Simulation summary

| formula | symmetry | system | theory | remark | result |
|---|---|---|---|---|---|
| Ge7Si5 | P3m1 | neutral vacant Ge site (Va_Ge) (site 5 of 7), 48-atom supercell, Si-rich conditions | WC | doubtful: it includes the strain energy of another functional's geometry | E_form 2.15 eV |
| intermetallic LiMg2Ag | Fm-3m | - | DFT (LDA) | - | average DOS within approximately ±0.4 eV of the Fermi level 0.330 states/eV per atom |
| ordered Mg0.75Zn0.25SiN2 | R-3m | - | DFT (PBE) | - | electron effective mass 0.34 m0 |
| InSb (indium antimonide) | - | film, in (110) orientation,, approximately 11 Å thick | PBE0@PBE | - | ionisation energy 5.13 eV |
| In4Ga2AsP2Sb3 | P1 | - | hybrid DFT (HSE06) | doubtful: it includes the strain energy of another functional's geometry | energy relative to the composition-weighted average of In4Ga2P3Sb3 and In4Ga2As3Sb3 in their C2 forms -0.280 meV/atom |
| K2Se3 (potassium selenide) | Cmc2_1 | (110)-oriented surface, 12.0 Å thick | DFT (LDA) | - | theoretical direct band gap 0.870 eV |
| TiSSe | P-6m2 | Br-on-Se substitution (Br_Se), on 1 of 8 sublattice sites | SevenNet-l3i5 (machine-learned potential) | doubtful: it includes the strain energy of another functional's geometry | substitutional energy -0.39 eV |
| osbornite (TiN) | - | (001)-oriented surface, 6.3 Å thick | DFT (PBEsol) | - | surface energy σ 1.48 J/m² |
| KLaTi2O6 (potassium lanthanum titanium oxide) | P4/mmm | neutral vacant O site (Va_O) (site 3 of 3), 40-atom simulation cell | DFT (PBEsol) | doubtful: the moment doesn't fit the electron count, so bands are partly filled on this k-mesh | total spin moment per cell 0.516 Bohr magnetons; maximum spin magnetic moment on a single atom 0.068 Bohr magnetons |
| NaBiZrTiO6 | Cm | - | DFT (PBEsol) | doubtful | electron effective mass 2.33 m0 |
| ordered Sr0.5Ca0.5F2 | R-3m | (11-20)-oriented surface, 5.9 Å thick | DFT (PBEsol) | - | surface energy σ 0.61 J/m² |
| PdTe2 (palladium telluride) | P-3m1 | (10-10)-oriented surface, 10.5 Å thick | MACE-MPA-0 (machine-learned potential) | - | surface energy σ 0.27 J/m² |
| Fe3Ni4 | C2/m | (001) surface, 11.6 Å film | DFT (PBE) | - | average nearest-neighbor distance 2.448 Å; distance between the top and bottom atomic planes of the slab 10.53 Å; minimum atomic pair distance r_min 2.405 Å |
| ordered CuBr0.5Cl0.5 | Cm | - | DFT (PBE) | - | average volume per atom 21.7 Å3/atom |
| Tl2TiF6 (thallium titanium fluoride) | P-3m1 | - | DFT (PBEsol) | - | E_form -2.74 eV per atom |
| VTaMoNbO8 | Cmm2 | - | DFT (PBE) | - | ρ 6.549 g/cc; average nearest-neighbor distance 2.012 Å; unit-cell parameter a 6.722 Å; cell parameter along the b axis 6.802 Å; cell length c 6.086 Å; mean Ta–neighbor distance (6 nearest neighbors) 2.014 Å |
| ordered W0.5Mo0.5S0.5Se1.5 | Pmn2_1 | neutral Mo on the S site (Mo_S), 24-atom simulation cell | DFT (LDA) | - | theoretical electronic gap between occupied and empty levels 0.000 eV |
| Si4GeC3 | Pm | - | DFT (PBE) | - | average DOS within approximately ±0.4 eV of the Fermi level 0.131 states/eV per atom; energy relative to the composition-weighted average of SiGe and SiC in their Ama2 forms -219.5 meV/atom |
| ordered Cd0.25Zn0.75O | Cm | (010)-oriented surface, 6.6 Å thick | PBE0@PBE | - | electron affinity 4.34 eV |
| intermetallic Mg12CdAgIn2 | I4/mmm | - | DFT (r2SCAN) | doubtful: it includes the strain energy of another functional's geometry | energy relative to the composition-weighted average of Mg6AgIn and Mg6CdIn in their P4/mmm forms 1.559 meV/atom |
| intermetallic NiAg | R-3m | (10-10)-oriented surface, 6.2 Å thick | DFT (LDA) | - | work function φ 4.97 eV |
| ilmenite-type LiNbO3 | R-3 | neutral Nb self-interstitial (Nb_i), 40-atom simulation cell | DFT (PBEsol) | doubtful: the result may have an error that comes from the set-up or the analysis | maximum host-atom displacement 1.969 Å |
| ordered Sn0.25Si0.25Ge0.5 | C2/m | (001)-oriented surface, 7.1 Å thick hydrogen-passivated film | MACE-MPA-0 (machine-learned potential) | - | surface formation energy with respect to the bulk and H2 molecules 0.357 J/m² |
| Ti5Ge3 (titanium germanide) | P6_3/mcm | neutral Ti self-interstitial (Ti_i), 32-atom simulation cell | DFT (PBE) | - | maximum host-atom displacement 0.254 Å |